We ran vdW-DF-C09 on Ba3AsSb (Pm-3m) and found that its average volume per atom is 45.0 Å³/atom.
When Mn6RuPtN2 (P4/mmm) (biaxially strained by +1.5% in the (001) plane) is calculated with DFT-PBEsol (remark: doubtful), the out-of-plane strain normal to (001) is -0.834 %.
When Cd3GaN (Pm-3m) is calculated with PET-OMat-S (machine-learned potential), the longitudinal wave velocity of the polycrystalline aggregate is 3.329 km/s, the polycrystalline transverse sound velocity is 1.171 km/s and the Debye characteristic temperature from elastic data is 145.4 K.
We ran SevenNet-0 (machine-learned potential) on BaPbZr2O6 (Pmm2) and found that its enthalpy of formation is -2.86 eV per atom.
We ran GFN1-xTB (tight binding) on GeSi2N4 (P21/m) (+1.6% biaxial strain in the (001) plane) and found that its average volume per atom is 12.1 Å³/atom.
When Ta2O5 (Pmm2) is calculated with DFT-r2SCAN, the conduction-band effective mass is 0.59 mₑ.
When MnFePt2 (P4/mmm) is calculated with SCAN (remark: not the ground state), the magnetic moment per atom is 2.02 Bohr magnetons per atom.
When CdCo3O4 (P3m1) is calculated with HSE03 (remark: not the ground state), the magnetic moment per atom is 1.12 Bohr magnetons per atom.
We ran LAK on AgNi2Al (F-43m) (6 GPa) and found that its average volume per atom is 13.0 Å³/atom.
We ran rev-vdW-DF2 on NaLaZr2O6 (I-42m) and found that its conduction-band effective mass is 1.29 mₑ.
We ran DFT-PBEsol on Ge3C5 (P-43m) (constrained to the Si3C5 lattice) and found that its mean nearest-neighbour distance is 1.703 Å and its average Ge-site bond length (4 nearest neighbors) is 1.901 Å.
When CuIn (R-3m) is calculated with DFT-PBE, the density of states within about 0.2 eV of the Fermi energy is 0.365 states/eV per atom and the ⟨vF⟩ is 11.99 10⁵ m/s.